First-principles data

formula	symmetry	case	method	remark	result
wurtzite gallium mononitride	No. 186	substitutional Ca impurity at the Ga site complexed with the Ga vacancy (CaGa–VGa), net spin 2 μB at charge +2 and 1 μB at charge +1	HSE	the same atoms are lower as another defect	offset ΔQ of the potential energy curve minima for charge states +2 and +1 2.21 amu^½ Å; largest shift in atomic position between the relaxed +2 and +1 charge states 0.22 angstrom
oxygen interstitial near the heterointerface of an amorphous HfO₂ film on amorphous In₂O₃	-	1.1 Å into the amorphous In2O3 from interface 2, bonded to 2 In + 1 O at charge +2, bonded to 1 Hf + 3 In at charge -2	HSE	one site in one model; the glass itself may hold the carrier; includes a wider rearrangement of the stack; the defect moves or rebonds away from this site; not converged with the cell's size; its depth differs with its charge; this method missed its lab check; includes rebonding	total mass-weighted displacement, +2/0 40.9 amu^½ Å
sapphire (aluminum(III) oxide)	-	substitutional C impurity at the O site complexed with a H interstitial defect (C_O–Hᵢ), net spin 0 μB at charge +3 and 1 μB at charge +2, in a metastable form at charge +2	r²SCAN	it has rearranged away from the named sites; one charge is never the lowest (negative U)	offset ΔQ of the potential energy curve minima for charge states +3 and +2 3.44 amu^½ Å; largest shift in atomic position between the relaxed +3 and +2 charge states 0.66 angstrom
diamond cubic elemental silicon	No. 227	substitutional Bi dopant complexed with a substitutional Bi dopant (BiSi–BiSi), net spin 0 μB at charge +2 and 1 μB at charge +1	DD-r2SCAN	one charge is never the lowest (negative U); the pair isn't bound at some charges	offset ΔQ of the potential energy curve minima for charge states +2 and +1 0.67 amu^½ Å; largest shift in atomic position between the relaxed +2 and +1 charge states 0.04 angstrom
m-hafnium(IV) oxide	-	substitutional In impurity at the Hf site complexed with a substitutional Lu impurity at the Hf site (InHf–LuHf), net spin 1 μB at charge -1 and 0 μB at charge -2, in a metastable form at charge -1	r²SCAN	one charge is never the lowest (negative U); the pair isn't bound at some charges; depends on the cell's size	offset ΔQ of the potential energy curve minima for charge states -1 and -2 0.73 amu^½ Å; largest shift in atomic position between the relaxed -1 and -2 charge states 0.03 angstrom
ZrSiO4	I41/amd	vacancy of O, net spin 1 μB at charge +1 and 0 μB at charge 0	DD-r2SCAN	one charge is never the lowest (negative U)	offset ΔQ of the potential energy curve minima for charge states +1 and 0 2.56 amu^½ Å; largest shift in atomic position between the relaxed +1 and 0 charge states 0.25 angstrom
bixbyite diindium trioxide	-	substitutional Ag impurity at the In site (AgIn), on the In site with 6 O neighbours at a mean 2.19 Å, net spin 0 μB at charge 0 and 1 μB at charge -1	r²SCAN	-	offset ΔQ of the potential energy curve minima for charge states 0 and -1 1.87 amu^½ Å; largest shift in atomic position between the relaxed 0 and -1 charge states 0.19 angstrom
indium gallium zinc oxide (InGaZnO₄)	No. 10	substitutional N impurity at the O site complexed with a Zn antisite on the Ga site (NO–ZnGa), with its cations ordered, on the O site with 1 Ga + 3 In neighbours at a mean 2.15 Å, net spin 1 μB at charge +3 and 2 μB at charge +2, in a metastable form at charge +2	HISS	it has rearranged away from the named sites; an unsure charge correction	offset ΔQ of the potential energy curve minima for charge states +3 and +2 4.23 amu^½ Å; largest shift in atomic position between the relaxed +3 and +2 charge states 0.23 angstrom
monoclinic ZrO2	P21/c	C on O's site, on the O site with 4 Zr neighbours at a mean 2.21 Å, net spin 0 μB at charge 0 and 1 μB at charge -1, in a metastable form at charge 0	HSE	one charge is never the lowest (negative U)	offset ΔQ of the potential energy curve minima for charge states 0 and -1 6.00 amu^½ Å; largest shift in atomic position between the relaxed 0 and -1 charge states 0.95 angstrom
3C-SiC	F-43m	Pt on Si's site, net spin 2 μB at charge 0 and 3 μB at charge -1	r²SCAN	the spin is unsure	offset ΔQ of the potential energy curve minima for charge states 0 and -1 0.70 amu^½ Å; largest shift in atomic position between the relaxed 0 and -1 charge states 0.05 angstrom
wurtzite AlN	P63mc	Sr on Al's site, net spin 1 μB at charge 0 and 0 μB at charge -1	r²SCAN	-	offset ΔQ of the potential energy curve minima for charge states 0 and -1 2.14 amu^½ Å; largest shift in atomic position between the relaxed 0 and -1 charge states 0.17 angstrom
tetragonal germanium(IV) oxide	-	substitutional Tc impurity at the Ge site (TcGe), net spin 3 μB at charge 0 and 2 μB at charge -1	r²SCAN	one charge would lose its carrier to a band	offset ΔQ of the potential energy curve minima for charge states 0 and -1 0.76 amu^½ Å; largest shift in atomic position between the relaxed 0 and -1 charge states 0.04 angstrom
interstitial H near the interface of Si3N4 on the polar faces of Al0.25Ga0.75N	-	5.7 Å into the amorphous Si3N4 from interface 2, the N face, (000-1), of Al0.25Ga0.75N against Si3N4, bonded to 1 N at charge +1, bonded to 1 Si at charge -1	HSE	one site in one model; a metastable level; its rebonding leaves an atom further out short of a bond; the defect moves or rebonds away from this site; the H stays a proton, with its electrons on the stack's own atoms; its depth differs with its charge; this method missed its lab check; includes rebonding	total mass-weighted displacement, 0/-1 11.9 amu^½ Å
h-boron nitride	No. 194	B antisite on the N site (BN), net spin 1 μB at charge +1 and 0 μB at charge 0	HSE	-	offset ΔQ of the potential energy curve minima for charge states +1 and 0 9.62 amu^½ Å; largest shift in atomic position between the relaxed +1 and 0 charge states 0.90 angstrom
β-gallium sesquioxide	No. 12	substitutional Ca impurity at the Ga site complexed with the Ga vacancy (CaGa–VGa), on the Ga site with 4 O neighbours at a mean 1.84 Å and the Ga site with 6 O neighbours at a mean 2.00 Å, net spin 1 μB at charge +1 and 2 μB at charge 0	DD-r2SCAN	the same atoms are lower as another defect; the spin is unsure; may be a broken-symmetry spin state	offset ΔQ of the potential energy curve minima for charge states +1 and 0 2.69 amu^½ Å; largest shift in atomic position between the relaxed +1 and 0 charge states 0.22 angstrom
diamond (carbon)	-	substitutional Be dopant complexed with a substitutional O dopant (BeC–OC), net spin 1 μB at charge +1 and 0 μB at charge 0	DD-r2SCAN	-	offset ΔQ of the potential energy curve minima for charge states +1 and 0 0.47 amu^½ Å; largest shift in atomic position between the relaxed +1 and 0 charge states 0.09 angstrom
B1 magnesium monoxide	-	substitutional N impurity at the O site (NO), net spin 1 μB at charge 0 and 0 μB at charge -1	DD-r2SCAN	-	offset ΔQ of the potential energy curve minima for charge states 0 and -1 1.38 amu^½ Å; largest shift in atomic position between the relaxed 0 and -1 charge states 0.10 angstrom
beta-trisilicon tetranitride	-	substitutional Al impurity at the Si site complexed with a H interstitial defect (Al_Si–Hᵢ), net spin 0 μB at charge 0 and 1 μB at charge -1, in a metastable form at charge -1	HSE	one charge is never the lowest (negative U)	offset ΔQ of the potential energy curve minima for charge states 0 and -1 2.01 amu^½ Å; largest shift in atomic position between the relaxed 0 and -1 charge states 0.19 angstrom
interstitial H near the interface of SiO2 on relaxed Si0.25Ge0.75(001)	-	5.7 Å into the amorphous SiO2 from interface 2, bonded to 1 O at charge +1, bonded to 1 Si at charge -1	HSE	one site in one model; one charge is only metastable; this method missed its lab check; includes rebonding	total mass-weighted displacement, +1/0 4.6 amu^½ Å
hydrogen interstitial near the heterointerface of an amorphous HfO₂ film on amorphous Al₂O₃	-	1.1 Å into the amorphous Al2O3 from interface 1, bonded to 1 O at charge +1, bonded to 1 Al + 1 Hf at charge -1	HSE	one site in one model; its depth differs with its charge; this method missed its lab check; includes rebonding	total mass-weighted displacement, +1/-1 19.6 amu^½ Å
zinc-blende GaAs	F-43m	W on Ga's site, net spin 2 μB at charge +1 and 1 μB at charge 0	r²SCAN	the spin is unsure	offset ΔQ of the potential energy curve minima for charge states +1 and 0 1.06 amu^½ Å; largest shift in atomic position between the relaxed +1 and 0 charge states 0.04 angstrom
diamond-cubic germanium	-	substitutional B dopant complexed with a substitutional N dopant (BGe–NGe), net spin 2 μB at charge -2 and 1 μB at charge -3	r²SCAN	one charge is never the lowest (negative U); the spin is unsure; it has rearranged away from the named sites; the pair isn't bound at some charges; one charge would lose its carrier to a band	offset ΔQ of the potential energy curve minima for charge states -2 and -3 2.28 amu^½ Å; largest shift in atomic position between the relaxed -2 and -3 charge states 0.28 angstrom
near-interface interstitial O atom in the Al₂O₃-on-GaN(0001) stack	-	0.0 Å into the GaN from interface 2, the N face, (000-1), of GaN against Al2O3, bonded to 3 Ga at charge +2, bonded to 3 Al at charge -2	HSE	one site in one model; a metastable level; not converged with the cell's size; this method missed its lab check; includes rebonding	total mass-weighted displacement, 0/-1 12.7 amu^½ Å
sinoite (disilicon dinitride oxide)	-	substitutional Sb impurity at the Si site (SbSi), net spin 1 μB at charge 0 and 0 μB at charge -1	HISS	-	offset ΔQ of the potential energy curve minima for charge states 0 and -1 3.11 amu^½ Å; largest shift in atomic position between the relaxed 0 and -1 charge states 0.31 angstrom